substitutional N on an O site near the amorphous Al2O3/amorphous InGa3Zn2O8 interface (6.3 Å into the amorphous InGa3Zn2O8 from interface 1, at a site bonded to 1 Ga + 2 In + 1 Zn) was studied in hybrid DFT (HSE06) (remark: one site in one model; a metastable level; the glass itself may hold the carrier; includes a wider rearrangement of the stack; not converged with the cell's size; its depth differs with its charge; this method missed its lab check; includes rebonding), where its vertical charge transition level above the VBM of amorphous InGa3Zn2O8 (charge +1 → +2) equals 0.44 eV, its Franck-Condon shift in the final state of the +1 → +2 charge transition equals 1.72 eV and its mass-weighted displacement ΔQ between charge states +2 and +1 equals 15.6 amu^½ Å. interstitial O near the interface of amorphous HfO2 on amorphous InGa3Zn2O8 (0.7 Å into the amorphous HfO2 from interface 1, bonded to 2 O at charge +2, bonded to 2 Hf + 2 Zn at charge -2) was studied in hybrid DFT (HSE06) (remark: one site in one model; a metastable level; includes a wider rearrangement of the stack; this method missed its lab check; includes rebonding), where its vertical charge transition level above the VBM of amorphous InGa3Zn2O8 (charge -1 → -2) equals 3.41 eV, its Franck-Condon shift in the final state of the -1 → -2 charge transition equals 1.86 eV and its mass-weighted displacement ΔQ between charge states -1 and -2 equals 9.4 amu^½ Å.